We ran r2SCAN+U on monoclinic Ni5O6 (space group C2/m, no. 12) and found that its magnetic moment per atom is 0.00 μB/atom.
We ran r2SCAN+rVV10 on Rb4I3 (space group I4/mmm) and found that its magnetic moment per atom is 0.00 μB/atom.
We ran DFT (r2SCAN) on orthorhombic TaW2B2C (space group Cmmm, no. 65) and found that its magnetic moment per atom is 0.00 μB/atom.
When TaBeSi (space group P63/mmc) is calculated with DFT (r2SCAN), the magnetic moment per atom is 0.00 μB/atom.
We ran DFT (PBE) on hexagonal K3As and found that its magnetic moment per atom is 0.00 μB/atom.
When monoclinic RhIr2Te3Cl3 (space group C2/m, no. 12) is calculated with r2SCAN+D4, the magnetic moment per atom is 0.00 μB/atom.
We ran r2SCAN+U on fluorite-type FeF2 and found that its magnetic moment per atom is 0.00 μB/atom. In the lab, FeF2 (amorphous) shows a saturation moment per atom of 1.3 μB (film, approximate; saturated at high field, below 21 K, magnetization).
We ran r2SCAN+rVV10 on BaSb2N4 (space group Pnma) and found that its magnetic moment per atom is 0.00 μB/atom.